First-principles data

When CH on CHC-precovered Rh(111) (3.0 CHC/nm²) (slab area 1.01 × 10⁻¹⁴ cm² per cell) is calculated with r2SCAN+rVV10//rev-vdW-DF2 (remark: the same calculation in rev-vdW-DF2 missed its lab check on clean surfaces; the slab's lower magnetic state isn't used), the E_form using CH4 gas and H2 gas as references is 0.83 eV and the ΔΔE_ads vs. clean surface (positive = weaker binding) is 0.23 eV.
We ran r2SCAN+rVV10//rev-vdW-DF2 on Ti(CH3CH(CH3)OH)(CH3CH(CH3)O)3(NH2) adsorbed on N/Ti-terminated TiN(100) (remark: the same calculation in rev-vdW-DF2 missed its lab check) and found that its energy of formation from Ti(s), CH4(g), H2O(g), NH3(g) and H2(g) is 0.52 eV.
We ran r2SCAN+rVV10//rev-vdW-DF2 on SiHCl on the Co/Si-terminated (100) surface of CoSi (remark: the same calculation in rev-vdW-DF2 missed its lab check; the slab's lower magnetic state isn't used) and found that its E_form (ref. SiH4(g), HCl(g), H2(g)) is -1.97 eV.
We ran r2SCAN+rVV10//rev-vdW-DF2 on Ta(CO) adsorbed on (10-11)-oriented ε-TaN terminated by nitrogen atoms (remark: the same calculation in rev-vdW-DF2 missed its lab check) and found that its formation energy (reference phases: Ta(s), CH4(g), H2O(g), H2(g)) is 1.41 eV.